1. ordered InSe<sub>0.5</sub>Te<sub>0.25</sub>S<sub>0.25</sub>, ultrathin sheet: PET-OMat-S (machine-learned potential) (remark: doubtful: the cell and its end members may not have kept one structure) energy of mixing from In2SeS and In2SeTe as such sheets -3.745 meV/atom